Crystal  Symmetry  System  Theory  Remark  Result  experiment
La2PdPtSi4 (lanthanum palladium platinum silicide)  Amm2  -  MACE-MPA-0 (machine-learned potential)  -  volume 19.9 Å^3/atom  -
Pb3HgS4 (lead mercury sulfide)  P3m1  -  GGA-PBEsol  -  mh* (harmonic average over directions) 0.637 m0  -
chalcopyrite AgGaSe2  -  -  GGA-PBEsol  -  lattice parameter a 5.922 angstrom; unit-cell parameter c 11.11 angstrom; density ρ 5.722 g/cm^3; mean distance to the closest neighbouring atom 2.471 angstrom  a = 5.985, c = 10.9 Å (chalcopyrite, 298 K), density 5.84 g/cm³ (chalcopyrite, X-ray)
B5N4P  R3m  biaxially strained by -3% in the (0001) plane  GGA-PBE  -  lattice parameter a 2.601 angstrom; unit-cell parameter c 34.13 angstrom; density ρ 3.514 g/cm^3; mean distance to the closest neighbouring atom 1.594 angstrom; shortest N–neighbor distance in the first coordination shell 1.542 angstrom; longest N bond length in the first coordination shell 1.589 angstrom  -
Al2AsSb  R3m  +2% uniaxial strain along [11-20], other dimensions held  r²SCAN  -  frequency of the lowest Γ-point optical mode (negative values denote imaginary frequencies) 65.03 cm^-1  -
TaMoS4 (tantalum molybdenum sulfide)  Cm  -  DFT-LDA  -  volume 17.1 Å^3/atom  -
CsMnP  P4/nmm  no spin  MS2  doubtful: it includes the strain energy of another functional's geometry  ΔE vs. FM start 465.9 meV per Mn atom  -
Ti2PbC (titanium lead carbide)  P63/mmc  biaxially strained by +1.5% in the (0001) plane  PET-OMAD-S (machine-learned potential)  -  elastic strain energy 6.119 meV atom⁻¹; mean biaxial stress (tension positive) 4.230 GPa  -
Li2SnMoO6 (lithium tin molybdenum oxide)  R-3  -  DFT-LDA  -  me* 1.04 m0  -
Sr2CaMoO6 (strontium calcium molybdenum oxide)  Fm-3m  -  PET-OMat-S (machine-learned potential)  -  frequency of the lowest Γ-point optical mode (negative values denote imaginary frequencies) -170.6 cm^-1  -
Tl2Y2S3O  Pm  biaxially strained by +1% in the (001) plane  GGA-PBEsol  -  lattice parameter a 6.696 angstrom; cell parameter along the b axis 3.842 angstrom; unit-cell parameter c 7.776 angstrom; density ρ 6.069 g/cm^3; mean distance to the closest neighbouring atom 2.604 angstrom; shortest Y–neighbor distance in the first coordination shell 2.177 angstrom  -
Mg2Bi2O7 (magnesium bismuth oxide)  C2/m  -  HSE06@PBE  -  computed electronic band gap 1.88 eV  -
Hf4AlN3 (hafnium aluminum nitride)  P63/mmc  -  PET-MAD-S 1.6 (machine-learned potential)  without LO-TO splitting  highest optical phonon frequency at Γ 543 cm^-1  -
AuBiO2 (gold bismuth oxide)  P3m1  -  HSE06@PBE  -  computed electronic band gap 2.02 eV  -
Li5NCl2  R-3m  -0.75% uniaxial strain along [1-100]  PET-MAD-S 1.6 (machine-learned potential)  -  elastic strain energy 0.198 meV atom⁻¹; σ_uniaxial (tensile > 0) -0.632 GPa  -
intermetallic Mn2FePtNi12  Pmmm  biaxially strained by -1% in the (010) plane  MACE-MPA-0 (machine-learned potential)  -  elastic strain energy 1.925 meV atom⁻¹; mean biaxial stress (tension positive) -2.733 GPa  -